Calculated properties

| formula | space group | system | theory | ionization energy [eV] |
|---|---|---|---|---|
| GdLuO3 (001) surface | Pnma, no. 62 | 8.4 Å thin film | HSE06 | 6.4 |
| BiInSe3 | Pnma | (010) surface, 4.1 Å film | BLYP | 5.4 |
| MgZnO2 | - | slab model of the (001) surface, slab thickness ca. 12 Å, Miller indices {110} referred to the underlying cubic lattice | r2SCAN+D3(BJ) | 6.0 |
| MgZn2Te3 (100) surface | I-4m2, no. 119 | 4.4 Å thin film | LDA | 5.7 |